Calculated properties

Calculations on the (11-20) facet of NaAuTe (space group #194) (film 7.1 angstroms in thickness) with HSEsol yield a calculated minimum vertical band gap of 2.235 eV.
Calculations on Cl substituting for N (next to 3 Mo and 3 Ta) in TaWMoN3 (space group P3m1) (1 in 12) with DFT (PBE) yield a substitution energy E_sub of 3.8 eV.
Calculations on vanadium substituting for W in WMo2C3 (space group #187) (substitution level 1/4) with DFT (r2SCAN) yield a density of electronic states g(E) within roughly 0.4 eV on either side of the Fermi level of 0.244 states/eV per atom.
With DFT (PBEsol), we obtain for the (100) surface of TiGeSi (space group Fdd2) (4.9 Å film) an electron work function of 4.8 eV.
With RPBE, we obtain for a neutral Co vacancy (V_{Co}) in CoNiSi4 (space group #123) (biaxially strained by -2% in the (001) plane, cell of 24 atoms) a density of electronic states g(E) within roughly 0.4 eV on either side of the Fermi level of 0.227 states/eV per atom.
Calculations on a neutral O vacancy (V_{O}) (next to 2 Ru and 1 W) in WRuO4 (space group #113) (cell size N_atoms = 24) with DFT (PBEsol) yield an average nearest-neighbor outward relaxation at the defect site of -0.285 Å and a maximum host-atom displacement Δr_max of 0.500 Å.
Calculations on the (11-20) facet of Mg2AsCl (space group #160) (film 10.9 angstroms in thickness) with DFT (PBEsol) yield an electron affinity of 3.8 eV.
With DFT (r2SCAN), we obtain for C substituting for N (C_{N}) (site 1 of 2) in Ti4N4SO (space group #8) (substitution level 1/12) (remark: doubtful: it includes the strain energy of another functional's geometry) a substitution energy E_sub of 3.9 eV.
Calculations on the (11-20) facet of Si2CGe (space group #156) (film 3.4 angstroms in thickness) with DFT (PBEsol) yield an average distance from each atom to its closest neighbor of 1.920 Å, a z_max − z_min of the slab's atomic positions of 2.862 Å and a shortest interatomic distance of 1.768 Å.
Calculations on Au substituting for Zn (Au_{Zn}) (site 1 of 2) in 4H-zinc(II) sulfide (substitution level 1/16) with DFT (PBE) yield a substitution energy E_sub of 2.6 eV.
Calculations on SrSnP (space group #129) with PET-OMAD-S (machine-learned potential) yield a formation enthalpy of -0.8 eV atom⁻¹.
Calculations on the (111) facet of vacancy-ordered double perovskite cesium hexachlorostannate(IV) (film 18.6 angstroms in thickness) with HSE06@PBE yield an electron affinity of 3.7 eV.